DFT results

crystal, symmetry, case, theory, result
BaB2ZrO6, R-3, -, DFT-HSE06, calculated Eg^dir 6.077 eV
BiY2KO6, R3, under an applied pressure of 8 GPa, DFT-HSE06, calculated Eg^dir 3.478 eV
Zn2SnTe2Se2, P2, at 6 GPa, DFT-HSE06, calculated Eg^dir 0.484 eV
SnCu2BeTe4, I-4, "[100] axis strained by -2.4%, remaining dimensions unchanged", HISS, calculated Eg^dir 1.477 eV; ΔE vs. the undeformed cell 3.951 meV atom⁻¹; uniaxial stress (tension positive) -1.984 GPa